Simulation summary

- hydroxylated (101) face of α-cristobalite SiO₂ with 4.9 OH nm⁻² present as single silanols, band of the Si-O stretch of OH bonded to Si (one mode per cell) at the reacting site after the step O-H* + InMe3 → O-InMe2* + CH4, 1.6 nm² surface cell: rev-vdW-DF2 (remark: not checked against measurements; the product may have lower forms) infrared band strength per cell for out-of-plane polarisation 38 km/mol